DFT results

NH3 adsorbed on bare Ni(111), coverage 1.20 per nm², intact by RPBE -> minimum N-Ni distance between adsorbate N and surface Ni 2.07 angstrom
MoSi2, [3-31]-oriented step edge on the (110) face, C11b structure, unreconstructed, one layer high, from the vicinal (3 2 -3) surface with terraces 5.6 Å wide by GGA-PBEsol -> decrease in step formation energy per step period upon structural relaxation 257 meV, broken-bond count per step-edge repeat length (terrace contribution subtracted, neighbour cut-off 3.13 Å) 6, periodicity L along the step direction 7.82 angstrom, ledge height 2.26 angstrom
aqueous conversion of [MoO2Cl2(OH)]²⁻ (trigonal bipyramidal, doublet) to [MoOCl2(OH)3]²⁻ (octahedral, doublet), balanced by liquid water by LC-ωPBE-D3(BJ)/SMD//B3LYP-D4 with no outer waters (remark: not checked against measurements) -> ΔG° at 25 °C 9.5 kJ/mol
H3O⁺-mediated In–N bond hydrolysis in InCl2(H2O)–NH2 (InN cluster model) in aqueous solution, 3 further explicit waters, etchant at 1 mol/L, hydrolysis by PBE0-D3(BJ)/SMD//B3LYP-D4 (remark: this method missed its lab check; the metal has fewer neighbors than in many solids, so may react far more easily than its film; the metal may hold too few waters; ωB97M-V's barriers on metals are below measured ones) -> overall free-energy barrier ΔG‡ (25 °C, largest climb from the reactants or any earlier minimum) 59.1 kJ/mol, log10 k (Eyring, per bond, k in s⁻¹, 25 °C, 1 M etchant) 2.4
a-Al2O3 on bixbyite-type In2O3(001), added F atom (bonded to 1 Al at 1.74 Å; 1.5 Å into the amorphous Al2O3 from the interface) at an O vacancy with added 2 F (charge 0; 0.8 Å into the amorphous Al2O3 from the interface) in a stack by HSE06 ΔSCF (remark: atoms' shifts narrowly missed their lab check; one small model of the interface; includes a wider rearrangement of the stack) -> core-level F 1s binding energy (from the valence band maximum of bixbyite In2O3, calibrated to one measured line) 682.12 eV
dissociation step *Al(CH2CHCH2)Cl2 → *AlCl2 + *CH2CHCH2 on the (110) facet of NiAl terminated by both Al and Ni by rev-vdW-DF2 (remark: this method missed its lab check) -> E_TS − E_IS, with the adsorbed reactant as initial state 0.35 eV, apparent activation barrier, referenced to the gas-phase reactant -1.56 eV
the aqueous equilibrium [CoF2(H2O)4]⁺ ⇌ [CoF2(OH)(H2O)3] + H⁺ by LC-ωPBE-D3(BJ)/SMD//B3LYP-D4 with no outer waters and a literature proton hydration energy (remark: the same calculation in ωB97M-V/SMD missed its lab check; the method's mean absolute error on like measurements is 4.1 log units; a closed shell was kept, though an open one is lower) -> pKa (25 °C) 3.8
amorphous form of InGaZnO4, O atom (bonded to 2 In and 1 Ga; to 3 In and 1 Ga without the defect; 3.10 Å from the defect) at an O vacancy holding one H (charge -1; as H on metal; the missing O was bonded to 3 In and 1 Zn; nearest metals In at 2.1 Å, Zn at 2.3 Å, In at 2.5 Å, In at 2.8 Å and Ga at 3.0 Å) by HSE06 on r2SCAN geometries (remark: such values missed their lab check; a learned potential made the glass; it may ionize in a larger cell; metals trap two of the electrons, and in HSE06 such forms are almost never as stable as charge +1; includes a lasting rearrangement of the glass) -> C_Q(¹⁷O) 4.02 MHz
SrTiO3-based perovskite alloy with 1 Zn on the Ti sublattice and 2 La on the Sr sublattice per 8 formula units, lowest arrangement found, stress-free, space group P1 by r2SCAN+rVV10 (remark: not checked against measurements) -> computed energy gap 1.94 eV
Cl at the Mo(110)/β-Si3N4(0001) coincidence interface, one solute atom per 1.05 nm², matched at 15:2 surface cells, rotated by 19.5°, Si3N4 strained by 3.6% and 1.5% by r2SCAN meta-GGA (remark: not checked against measurements; an idealized interface, with no sites tried inside the Si3N4; the fracture surfaces are metastable; includes a transfer of charge that parted faces wouldn't have) -> ΔE_seg (free surface) for a solute moving from a bulk Mo substitutional site onto the Si3N4 fracture surface, negative if bound -6.20 eV
second reaction intermediate for cleavage of the Si–N bond in Si(OH)3-NH2 (silicon nitride cluster model) by OH⁻ in aqueous solution, 4 further explicit waters, etchant at 1 mol/L, associative path; at this point: adduct by ωB97M-V/SMD//B3LYP-D4 -> Wiberg bond order between the central Si and the leaving N 0.40, intrinsic atomic orbital (IAO) charge on the Si center 1.85 e, leaving N atom charge (IAO) -0.76 e
CoSi2 (Fm-3m, #225), substrate-free layer, 1.74 nm thick, parallel to the (111) plane, 17 atomic layers, both faces Si-terminated and cut 1.53 Å above the next Si layer by r2SCAN meta-GGA (remark: this method missed its lab check on elements' work functions) -> work function Φ 5.75 eV